Computed values

ferroelectric Pca2_1 ZrO2(001) film sandwiched between Mo(110) electrodes under short-circuit conditions, 8 cation planes thick, bcc Mo strained to fit the film, abrupt single-domain model, polarization counted from cubic fluorite, with 1/2 O added and 1/2 H added for each outermost cation at its top interface, polarized away from the top interface, planes counted from the interface that the polarization points away from; r2SCAN+rVV10 (remark: not checked against measurements); plane-resolved DOS at E = E_F in cation plane no. 1 0.031 per eV per cation; plane-resolved DOS at E = E_F in cation plane no. 2 0.0022 per eV per cation; plane-resolved DOS at E = E_F in cation plane no. 3 0.00015 per eV per cation; plane-resolved DOS at E = E_F in cation plane no. 4 1.5e-05 per eV per cation; plane-resolved DOS at E = E_F in cation plane no. 5 4.8e-05 per eV per cation; plane-resolved DOS at E = E_F in cation plane no. 6 0.00063 per eV per cation
metal-ferroelectric-metal stack of (001)-oriented Pca2_1 Hf0.5Zr0.5O2 and Si-terminated CoSi2(001) at zero bias, 8 cation planes thick, ordered alloy, fluorite-type CoSi2 strained to fit the film, abrupt single-domain model, polarization counted from cubic fluorite, with 1/2 O added for each outermost cation at its top interface, polarized toward the top interface, planes counted from the interface that the polarization points away from; r2SCAN+rVV10 (remark: not checked against measurements; the electrode is strained by up to 5.1%); plane-resolved DOS at E = E_F in cation plane no. 1 0.064 per eV per cation; plane-resolved DOS at E = E_F in cation plane no. 2 0.0066 per eV per cation; plane-resolved DOS at E = E_F in cation plane no. 3 0.00026 per eV per cation; plane-resolved DOS at E = E_F in cation plane no. 4 2.1e-05 per eV per cation; plane-resolved DOS at E = E_F in cation plane no. 5 3.1e-05 per eV per cation; plane-resolved DOS at E = E_F in cation plane no. 6 0.00036 per eV per cation